Calculated properties

With HSE06 hybrid DFT, we obtain for wurtzite ZnO alloyed with Na and Al at 4.17% and 4.17% of the cation sites, respectively (no applied stress, one SQS realization with cell contents Zn<sub>44</sub>Na<sub>2</sub>Al<sub>2</sub>O<sub>48</sub>, uniformly poled (one domain)) (remark: not checked against measurements) a piezoelectric coefficient e<sub>33</sub> of 1.14 C/m², a piezoelectric coefficient e<sub>31</sub> of -0.54 C/m², a piezoelectric coefficient e<sub>15</sub> of -0.42 C/m² and an e31,f of -1.08 C/m².
Calculations on wurtzite AlN with Gd on 8.33% of the cation sites (stress-free, one quasi-random Al44Gd4N48 cell, single domain) with DFT-LDA (remark: not checked against measurements) yield a piezoelectric coefficient e<sub>33</sub> of 1.77 C/m², a piezoelectric coefficient e<sub>31</sub> of -0.70 C/m², a piezoelectric coefficient e<sub>15</sub> of -0.39 C/m² and an e31,f of -1.36 C/m².
Calculations on Mg,O-codoped wurtzite AlN with 8.33% of the cation sites occupied by Mg and 8.33% of the anion sites by O (no applied stress, one SQS realization with cell contents Al<sub>44</sub>Mg<sub>4</sub>N<sub>44</sub>O<sub>4</sub>, uniformly poled (one domain)) with r2SCAN meta-GGA (remark: not checked against measurements) yield a piezoelectric coefficient e<sub>33</sub> of 1.55 C/m², a piezoelectric coefficient e<sub>31</sub> of -0.61 C/m², a piezoelectric coefficient e<sub>15</sub> of -0.31 C/m² and an e31,f of -1.08 C/m².
Calculations on w-ZnO:Be with Be at 8.33% of cation sites ((0001) film, 0% biaxial strain, one Zn<sub>44</sub>Be<sub>4</sub>O<sub>48</sub> SQS, single-domain) with DFT-LDA (remark: not checked against measurements) yield a piezoelectric coefficient e<sub>33</sub> of 1.27 C/m², a piezoelectric coefficient e<sub>31</sub> of -0.67 C/m², a piezoelectric coefficient e<sub>15</sub> of -0.52 C/m² and an e31,f of -1.30 C/m².
With r2SCAN meta-GGA, we obtain for orthorhombic Pca2₁ ZrO<sub>2</sub> (film orientation (011), biaxial strain 0%, domain state: single, tensor axes: 1 = long axis, 3 = P direction from the fluorite reference) (remark: not checked against measurements) a piezoelectric coefficient e<sub>33</sub> of -1.49 C/m², a piezoelectric coefficient e<sub>31</sub> of -1.94 C/m², a piezoelectric coefficient e<sub>32</sub> of -1.91 C/m², a piezoelectric coefficient e<sub>15</sub> of -0.31 C/m² and a piezoelectric coefficient e<sub>24</sub> of 0.74 C/m².
With DFT-LDA, we obtain for vacancy-compensated Sr-doped Pca2₁ Hf<sub>0.5</sub>Zr<sub>0.5</sub>O<sub>2</sub>, Sr on 6.25% of cation sites and vacancies on 3.12% of O sites (film orientation (111), biaxial strain 0%, alloy model: one Hf<sub>15</sub>Zr<sub>15</sub>Sr<sub>2</sub>O<sub>62</sub> SQS, domain state: single, tensor axes: 1 = long axis, 3 = P direction from the fluorite reference) (remark: not checked against measurements) a piezoelectric coefficient e<sub>33</sub> of -1.58 C/m², a piezoelectric coefficient e<sub>31</sub> of -0.80 C/m², a piezoelectric coefficient e<sub>32</sub> of -1.72 C/m², a piezoelectric coefficient e<sub>15</sub> of -0.14 C/m² and a piezoelectric coefficient e<sub>24</sub> of 0.60 C/m².
With HSE06 hybrid DFT, we obtain for w-GaN:Er with Er at 33.3% of cation sites (no applied stress, one SQS realization with cell contents Ga<sub>32</sub>Er<sub>16</sub>N<sub>48</sub>, uniformly poled (one domain)) (remark: not checked against measurements) a piezoelectric coefficient e<sub>33</sub> of 1.74 C/m², a piezoelectric coefficient e<sub>31</sub> of -0.60 C/m², a piezoelectric coefficient e<sub>15</sub> of -0.30 C/m² and an e31,f of -1.52 C/m².
With DFT (PBEsol), we obtain for w-Ga<sub>0.75</sub>Sc<sub>0.25</sub>N:Y with Y at 8.33% of cation sites (no applied stress, one SQS realization with cell contents Ga<sub>32</sub>Sc<sub>12</sub>Y<sub>4</sub>N<sub>48</sub>, uniformly poled (one domain)) (remark: not checked against measurements) a piezoelectric coefficient e<sub>33</sub> of 1.95 C/m², a piezoelectric coefficient e<sub>31</sub> of -0.56 C/m², a piezoelectric coefficient e<sub>15</sub> of -0.29 C/m² and an e31,f of -1.63 C/m².
With DFT-LDA, we obtain for polar orthorhombic (Pca21) ZrO2 with Ti on 12.5% of the cation sites ((111) film at +2% biaxial strain, one quasi-random Zr28Ti4O64 cell, single domain, axis 1 the long one and 3 along the polarization as counted from fluorite) (remark: not checked against measurements) a piezoelectric coefficient e<sub>33</sub> of -3.10 C/m², a piezoelectric coefficient e<sub>31</sub> of -4.68 C/m², a piezoelectric coefficient e<sub>32</sub> of -3.59 C/m², a piezoelectric coefficient e<sub>15</sub> of -0.75 C/m² and a piezoelectric coefficient e<sub>24</sub> of 0.76 C/m².
With DFT (PBEsol), we obtain for orthorhombic Pca2₁ HfO<sub>2</sub> (film orientation (101), biaxial strain +3%, domain state: single, tensor axes: 1 = long axis, 3 = P direction from the fluorite reference) (remark: not checked against measurements; functionals disagree widely) a piezoelectric coefficient e<sub>33</sub> of -2.10 C/m².
With DFT-LDA, we obtain for w-AlN:La with La at 8.33% of cation sites ((0001) film, -3% biaxial strain, one Al<sub>44</sub>La<sub>4</sub>N<sub>48</sub> SQS, single-domain) (remark: not checked against measurements) a piezoelectric coefficient e<sub>33</sub> of 1.17 C/m², a piezoelectric coefficient e<sub>31</sub> of -0.75 C/m², a piezoelectric coefficient e<sub>15</sub> of -0.73 C/m² and an e31,f of -1.13 C/m².
Calculations on vacancy-compensated Pr-doped Pca2₁ HfO<sub>2</sub>, Pr on 6.25% of cation sites and vacancies on 1.56% of O sites (fully relaxed, one Hf<sub>30</sub>Pr<sub>2</sub>O<sub>63</sub> special quasirandom structure (SQS), single-domain, x_1 along the long axis and x_3 along P, with P referenced to fluorite) with HSE06 hybrid DFT (remark: not checked against measurements) yield a piezoelectric coefficient e<sub>33</sub> of -1.38 C/m², a piezoelectric coefficient e<sub>31</sub> of -1.89 C/m², a piezoelectric coefficient e<sub>32</sub> of -1.48 C/m², a piezoelectric coefficient e<sub>15</sub> of -0.37 C/m² and a piezoelectric coefficient e<sub>24</sub> of 0.48 C/m².